DFT results

AsSn [P6₃/mmc], (101̄0) surface plane, d_slab = 13.7 Å by DFT-PBEsol -> calculated band gap 0.00 eV
Ta3Ag2 [Fmmm] by DFT-r2SCAN -> calculated band gap 0.00 eV
CuHg₂InSe₄ [Cm] by DFT-HSE06 -> calculated band gap 0.27 eV
PbTiO3 [C2/m], (010) surface, 7.6 Å film by DFT-HSE06 -> calculated band gap 3.75 eV
CaCo2BP [I4mm], (100) surface, 7.2 Å film by v2-sregTM -> calculated band gap 0.00 eV
CuMnSe₃Sr [P2₁/m], (010) surface plane, d_slab = 7.8 Å by DFT-r2SCAN -> calculated band gap 0.00 eV
Br₆Na₃Sm [R3̄], (112̄0) surface plane, d_slab = 7.4 Å by DFT-PBEsol -> calculated band gap 0.00 eV
CoFe₄Ni₃Pt₄ [Imm2] by GAM -> calculated band gap 0.00 eV